Computed values

GeSiO4 (Cmmm) ((001)-plane biaxial strain: +1.5%, cell clamped out of plane) was studied in PET-OMat-S (machine-learned potential), where its softest optical mode frequency at q = 0 (negative if unstable) equals 174.5 cm^-1.
Within MACE-MPA-0 (machine-learned potential), Ni4GeSi3 (Pm) is found to have a softest optical mode frequency at q = 0 (negative if unstable) of 132.0 cm^-1.
Within PBEsol, forsterite (Mg2SiO4) (Pnma) (external pressure of 3 GPa) is found to have a softest optical mode frequency at q = 0 (negative if unstable) of 103.2 cm^-1, an orientationally averaged electronic relative permittivity ε_r,∞ of 2.871 and a directionally averaged long-wavelength refractive index of 1.694. Experimentally, Mg2SiO4 (forsterite, Pnma) at ambient pressure has a refractive index of 1.66 (at 589 nm).
TaWMo2As4 (Pmm2) was studied in PET-MAD-S 1.6 (machine-learned potential), where its softest optical mode frequency at q = 0 (negative if unstable) equals 65.33 cm^-1.